First-principles data

PBE+D3(BJ) gives SbNbCl8 in #12 (under 0.5 GPa) an average volume per atom of 25.8 Å3/atom.